r2SCAN meta-GGA predicts that orthorhombic nickel germanide has a resistivity at 300 K of a square wire 8 nm wide in r2SCAN of 20.5 μΩ cm.
r2SCAN meta-GGA predicts that CaCu5-type LaCu5 has a resistivity at 300 K of a square wire 8 nm wide in r2SCAN of 19.3 μΩ cm.
r2SCAN meta-GGA predicts that alpha-pentatantalum trisilicide (I4/mcm) has a resistivity at 300 K of a square wire 8 nm wide in r2SCAN of 79.1 μΩ cm.
r2SCAN meta-GGA predicts that CoIn3 (P42/mnm) has a resistivity at 300 K of a square wire 8 nm wide in r2SCAN of 82.2 μΩ cm.
r2SCAN meta-GGA gives CdTi4N3 (P63/mmc) a resistivity at 300 K of a square wire 8 nm wide in r2SCAN of 54.5 μΩ cm.
r2SCAN meta-GGA predicts that Sc2RuSi2 (C2/m) has a resistivity at 300 K of a square wire 8 nm wide in r2SCAN of 105.7 μΩ cm.